K2TlPuO6 (Fm-3m)
functional: r2SCAN meta-GGA
separation of the two highest valence bands in the VBM spin channel: 0.04 eV

RePCl9 (P-1)
functional: r2SCAN+rVV10
separation of the two highest valence bands in the VBM spin channel: 0.01 eV

GdBiO4 (C2/c)
functional: r2SCAN meta-GGA
separation of the two highest valence bands in the VBM spin channel: 0.13 eV

cobalt borate phosphate (Co3(BO3)(PO4)) (Cm)
functional: r2SCAN+U
separation of the two highest valence bands in the VBM spin channel: 0.00 eV

Ba12GaSi3S20 (Pm)
functional: r2SCAN+rVV10
separation of the two highest valence bands in the VBM spin channel: 0.00 eV

NaCo2(SeO4)2(OH)·H2O (Cm)
functional: r2SCAN+U
separation of the two highest valence bands in the VBM spin channel: 0.00 eV

Ba2BeNpS5 (Cmc21)
functional: r2SCAN+rVV10
separation of the two highest valence bands in the VBM spin channel: 0.00 eV

Tl3YPu2Te6 (C2/m)
functional: r2SCAN+rVV10
separation of the two highest valence bands in the VBM spin channel: 0.04 eV

Tl2CdVF6 (Fm-3m)
functional: r2SCAN+U
separation of the two highest valence bands in the VBM spin channel: 0.00 eV

Tl2Pa2Se5 (Cmce)
functional: r2SCAN+rVV10
separation of the two highest valence bands in the VBM spin channel: 0.51 eV

glaserite-type Na3Fe(PO4)2
functional: r2SCAN+U
separation of the two highest valence bands in the VBM spin channel: 0.00 eV

CeGaBr (P-3m1)
functional: r2SCAN+rVV10
separation of the two highest valence bands in the VBM spin channel: 0.11 eV

MgSnVCl6 (P-31c)
functional: r2SCAN+U
separation of the two highest valence bands in the VBM spin channel: 0.00 eV

C40H24N2Ni2O10 (P-1)
functional: r2SCAN+rVV10
separation of the two highest valence bands in the VBM spin channel: 0.38 eV

Bi2MnSnO6 (R3)
functional: r2SCAN+U
separation of the two highest valence bands in the VBM spin channel: 0.13 eV

Cu2TcI6 (R-3)
functional: r2SCAN+rVV10
separation of the two highest valence bands in the VBM spin channel: 0.00 eV